r²SCAN+rVV10 gives a surface Ge atom (bonded to 2 Si and Ge, and to Hf of the adsorbate; 0.2 Å below the adsorbate-free surface's top heavy atom) beside intact adsorbed Hf(NMe2)4 on adsorbate-free (100) surface of Si$_{0.5}$Ge$_{0.5}$ with p(2×2)-ordered tilted dimers (coverage 0.82 × 10¹⁴ cm⁻²) (remark: one random arrangement of the alloy; a bond of the surface opens) a minimum bond distance r$_{min}$(Ge–Si) of 2.43 Å, a longest Ge–Si bond of 2.46 Å, a Ge–Ge bond length of 2.48 Å and a d(Ge–Hf_ads) of 3.04 Å.